Relaxed structures from a DFT study of interstitial Se in ZnSe (F-43m)

They can include metastable forms, forms that only their symmetry keeps from distorting, and reference structures, such as a clean host or a free molecule. Many lattices were held, and may come from another functional. Learned potentials proposed many of the starting structures, and made any amorphous part.

A supercell with the defect (109 Se and 108 Zn atoms), relaxed in r2SCAN:
217
Lattice="0 16.9995 0 -16.9995 0 0 0 0 16.9995" pbc="T T T"
Zn -2.828 2.775 0.016
Zn -2.83 8.508 -0.001
Zn -0.004 11.391 0.016
Se -0.403 15.009 1.06
Se -2.435 16.15 1.062
Se -9.919 1.422 1.416
Se -15.521 1.463 1.435
Se -4.417 1.536 1.439
Se -1.428 4.239 1.411
Se -12.732 4.268 1.421
Se -7.135 4.303 1.402
Se -15.587 7.08 1.414
Se -9.917 7.083 1.409
Se -4.246 7.085 1.415
Se -12.698 9.863 1.402
Se -7.102 9.897 1.421
Se -1.404 9.928 1.411
Se -15.415 12.629 1.437
Se -9.914 12.746 1.416
Se -4.313 12.701 1.437
Se -12.743 15.579 1.413
Se -7.089 15.587 1.413
Zn -8.504 0.005 2.834
Zn -11.327 2.842 2.839
Zn -0.013 2.837 2.821
Zn -14.171 5.663 2.835
Zn -8.521 5.695 2.846
Zn -2.84 5.662 2.831
Zn -16.994 8.502 2.829
Zn -11.312 8.471 2.847
Zn -5.662 8.5 2.832
Zn -8.505 11.326 2.837
Zn -2.817 11.331 2.821
Zn -11.329 14.159 2.838
Zn -5.688 14.172 2.842
Zn -14.145 16.992 2.838
Zn -5.781 2.928 2.873
Zn -14.052 11.237 2.871
Zn -3.099 0.177 3.094
Zn -16.736 13.99 3.093
Se -15.589 4.243 4.247
Se -1.417 7.083 4.242
Se -4.243 9.923 4.247
Se -12.737 1.422 4.257
Se -7.114 1.428 4.276
Se -1.415 1.43 4.286
Se -9.921 4.262 4.256
Se -4.26 4.262 4.261
Se -12.754 7.077 4.254
Se -7.079 7.089 4.254
Se -15.573 9.905 4.26
Se -9.912 9.904 4.256
Se -12.719 12.737 4.277
Se -7.096 12.744 4.257
Se -1.418 12.736 4.288
Se -9.916 15.583 4.252
Se -15.489 15.606 4.367
Se -4.345 15.559 4.369
Zn -11.322 0.004 5.672
Zn -5.732 0.017 5.741
Zn -14.164 2.835 5.663
Zn -8.519 2.851 5.684
Zn -2.84 2.857 5.691
Zn -11.342 5.668 5.673
Zn -5.664 5.679 5.677
Zn -0.001 5.668 5.661
Zn -14.166 8.49 5.677
Zn -8.495 8.497 5.674
Zn -2.831 8.499 5.661
Zn -16.994 11.309 5.693
Zn -11.313 11.314 5.686
Zn -5.666 11.333 5.663
Zn -14.1 14.146 5.74
Zn -8.51 14.16 5.673
Zn -2.832 14.169 5.71
Zn -0.001 16.996 5.709
Se -15.58 1.429 7.097
Se -9.922 1.428 7.094
Se -4.257 1.429 7.099
Se -12.756 4.254 7.083
Se -7.084 4.261 7.086
Se -1.415 4.264 7.093
Se -15.588 7.077 7.084
Se -9.916 7.083 7.083
Se -4.245 7.089 7.084
Se -12.748 9.906 7.087
Se -7.077 9.911 7.082
Se -1.418 9.902 7.094
Se -15.576 12.738 7.098
Se -9.911 12.738 7.094
Se -4.253 12.737 7.097
Se -12.716 15.595 7.119
Se -7.119 15.571 7.12
Se -1.417 15.583 7.11
Zn -14.166 0.005 8.509
Zn -8.506 0.019 8.512
Zn -2.841 0.01 8.516
Zn -11.337 2.846 8.5
Zn -0.003 2.841 8.509
Zn -5.671 2.853 8.508
Zn -14.169 5.67 8.499
Zn -8.501 5.673 8.502
Zn -2.834 5.677 8.505
Zn -11.33 8.494 8.502
Zn -5.667 8.496 8.499
Zn 0 8.488 8.507
Zn -14.164 11.314 8.507
Zn -8.495 11.32 8.5
Zn -2.831 11.323 8.507
Zn -11.326 14.149 8.511
Zn -16.991 14.157 8.516
Zn -5.67 14.161 8.508
Se -12.751 1.432 9.911
Se -7.081 1.432 9.916
Se -1.415 1.422 9.922
Se -15.588 4.265 9.915
Se -9.918 4.258 9.915
Se -4.247 4.26 9.918
Se -12.752 7.083 9.916
Se -7.08 7.084 9.915
Se -1.417 7.083 9.924
Se -15.586 9.906 9.919
Se -9.915 9.908 9.915
Se -4.245 9.901 9.914
Se -12.751 12.735 9.915
Se -7.082 12.734 9.911
Se -1.418 12.745 9.921
Se -15.577 15.582 9.921
Se -9.917 15.583 9.891
Se -4.255 15.584 9.92
Zn -16.994 0.001 11.334
Zn -11.304 0.019 11.291
Zn -5.667 0.01 11.332
Zn -8.495 2.848 11.329
Zn -2.835 2.843 11.335
Zn -14.166 2.854 11.32
Zn -11.336 5.671 11.332
Zn -5.66 5.673 11.336
Zn -0.002 5.672 11.341
Zn -14.171 8.494 11.334
Zn -8.5 8.495 11.329
Zn -2.831 8.494 11.341
Zn -11.34 11.318 11.331
Zn -5.666 11.31 11.318
Zn 0 11.325 11.334
Zn -8.531 14.148 11.291
Zn -14.165 14.153 11.333
Zn -2.84 14.164 11.337
Se -15.568 1.432 12.726
Se -9.923 1.437 12.733
Se -4.246 1.425 12.748
Se -12.755 4.263 12.743
Se -7.079 4.259 12.746
Se -1.413 4.251 12.75
Se -9.917 7.083 12.746
Se -12.754 9.907 12.746
Se -7.079 9.903 12.743
Se -1.42 9.914 12.749
Se -15.587 12.741 12.747
Se -9.91 12.73 12.732
Se -4.266 12.734 12.726
Se -12.678 15.565 12.679
Se -7.155 15.601 12.679
Se -1.417 15.583 12.746
Se -15.59 7.09 12.755
Se -4.242 7.077 12.756
Zn -14.048 0.035 14.042
Zn -5.785 14.132 14.041
Zn -8.524 0.01 14.149
Zn -11.311 14.156 14.148
Zn -5.665 2.842 14.161
Zn -0.003 2.825 14.16
Zn -11.326 2.857 14.154
Zn -14.173 5.669 14.16
Zn -8.495 5.675 14.16
Zn -2.832 5.654 14.176
Zn -11.339 8.492 14.162
Zn -5.66 8.496 14.164
Zn -0.003 8.508 14.176
Zn -14.166 11.326 14.159
Zn -8.506 11.311 14.154
Zn -2.83 11.34 14.158
Zn -0.003 14.17 14.17
Zn -2.829 16.996 14.17
Se -15.394 15.564 15.401
Se -4.438 15.602 15.401
Se -12.728 1.434 15.567
Se -7.121 1.445 15.558
Se -1.36 1.384 15.588
Se -15.582 4.25 15.578
Se -4.232 4.227 15.591
Se -9.924 4.272 15.573
Se -12.764 7.089 15.577
Se -7.069 7.077 15.578
Se -1.417 7.083 15.588
Se -15.6 9.939 15.589
Se -9.909 9.894 15.572
Se -4.251 9.916 15.578
Se -12.711 12.722 15.557
Se -7.105 12.733 15.567
Se -1.474 12.781 15.585
Se -9.916 15.583 15.576
Zn -16.687 0.044 16.858
Zn -3.149 14.118 16.856
Zn -11.33 0.004 16.993
Zn -5.715 0.022 16.97
Zn -14.13 2.868 16.988
Zn -8.524 2.851 16.992
Zn -11.339 5.683 16.992
Zn -5.65 5.66 16.992
Zn -0.003 5.659 16.998
Zn -14.182 8.506 16.992
Zn -8.496 8.48 16.99
Zn -11.31 11.316 16.994
Zn -5.704 11.297 16.988
Zn -14.117 14.143 16.969
Zn -8.501 14.164 16.992
